When the reaction Si-H* + SiH3(NSi2H6) → Si-SiH3* + disilazane (ligand exchange on a hydrogen-ended surface) on H-saturated Si(100)-2×1 (two H per dimer, one on each Si) (simulation box cross-sectional area: 1.18 nm2) is calculated with HSE06-D3(BJ)//r2SCAN+rVV10 with a CCSD(T) cluster correction (remark: not checked against measurements), the adsorption energy prior to reaction (negative values indicate binding) is -0.58 eV, the ΔE_rxn (separated reactants → separated products) is 0.24 eV, the energy of reaction with all products still adsorbed, relative to the isolated reactants is -0.12 eV and the E_des of the gas-phase product is 0.37 eV.

We ran HSE06-D3(BJ)//r2SCAN+rVV10 with a CCSD(T) cluster correction on the etch step (*O)2SiF2 + HCl(g) → (*O)SiClF2 + *OH (HCl breaking the Si-O back bond) on non-crystalline SiO2 bearing 4.1 fluorine atoms per nm² (at the silicon atom that originally has 1.56 and 1.58 Å Si-F bonds and 1.60 and 1.61 Å Si-O bonds, losing the 1.61 Å bond, 1.45 nm² per cell) (remark: not checked against measurements; one patch of a glass that a learned potential made; one site of one small amorphous model; the surface is metastable, as it has a lower form) and found that its pre-reaction adsorption energy (negative = favorable) is -0.29 eV and its product energy minus the sum of the isolated reactant energies is 0.31 eV.

When the reaction N-SiHCl2* + NH3 → N-SiHCl(NH2)* + HCl (co-reactant's ligand exchange; following N-H* + SiHCl3 → N-SiHCl2* + HCl; the grafted Si is bonded to one NH of the surface) on β-Si3N4 (0001) surface with NH2 and NH densities of 6.0 and 6.0 nm⁻², respectively (slab model with a 1.50 nm² lateral cell) is calculated with HSE06-D3(BJ)//r2SCAN+rVV10 (remark: not checked against measurements), the adsorption energy prior to reaction, negative for binding is -0.43 eV, the ΔE_rxn from the separated reactants to the separated products is 0.51 eV, the reaction energy from separated reactants to separated products, best site found is 0.45 eV, the E(adsorbed products) − E(separated reactants), before desorption is 0.05 eV and the desorption energy of the gas-phase product is 0.46 eV.

When the reaction O-MoO2Cl* + H2O → O-MoO2(OH)* + HCl (co-reactant's ligand exchange; following O-H* + MoO2Cl2 → O-MoO2Cl* + HCl; the grafted Mo is bonded to two O of the surface) on hydroxylated monoclinic HfO2(-111), with 2.3 terminal OH and 2.3 bridging OH per nm² (1.31 nm² cell) is calculated with RPBE//r2SCAN+rVV10 (remark: not checked against measurements), the adsorption energy prior to reaction, negative for binding is -0.76 eV, the ΔE_rxn from the separated reactants to the separated products is 0.31 eV, the E(adsorbed products) − E(separated reactants), before desorption is 0.31 eV and the desorption energy of the gas-phase product is 0.00 eV.

When the reaction AsH3(g) → AsH2* + H* (dissociative adsorption; AsH2 goes to the Si atom and H to the Ge atom) at the two atoms of one dimer (bare Ge and bare Si) on clean Ge(001)-2×1 (2.56 nm² cell) is calculated with rev-vdW-DF2//r2SCAN+rVV10 (remark: not checked against measurements), the adsorption energy prior to reaction, negative for binding is -0.73 eV and the reaction energy with the separated reactants as the zero of energy, to the product is -1.64 eV.

We ran ωB97M-V//r2SCAN+rVV10 on the ligand transfer F* + TiCl4 → Cl* + TiFCl3, which hands Cl to a top Al atom (originally bonded to 4 F and 2 O) on AlOF (amorphous) (periodic surface cell, 1.39 nm² in area) (remark: not checked against measurements; one site of one small amorphous model; the starting site has a lower form) and found that its pre-reaction adsorption energy, negative for a bound state is -1.54 eV, its energy of the adsorbed products relative to the separated reactants, before desorption is -0.55 eV and its E_rxn for the most stable form of the surface found, isolated reactants to isolated products is 0.04 eV.

We ran ωB97M-V//r2SCAN+rVV10 on the reaction SiCl4(g) → SiCl3* + Cl* (dissociative adsorption; SiCl3 goes to the C atom and Cl to the Si atom) at an atom of a step's edge and a top atom bonded to it (bare Si and bare C) on otherwise H-covered 4H-SiC(000-1) with bilayer steps (2.62 nm² cell) (remark: not checked against measurements) and found that its adsorption energy prior to reaction, negative for binding is -0.52 eV and its reaction energy with the separated reactants as the zero of energy, to the product is -3.60 eV.

We ran ωB97M-V//r2SCAN+rVV10 with a CCSD(T) cluster correction on the reaction GeH2(g) + H* → GeH3* (insertion in a surface bond) at a surface Ge atom on H-covered Ge(110) (slab model with a 1.36 nm² lateral cell) (remark: not checked against measurements) and found that its adsorption energy prior to reaction, negative for binding is -0.73 eV and its reaction energy with the separated reactants as the zero of energy, to the product is -2.20 eV.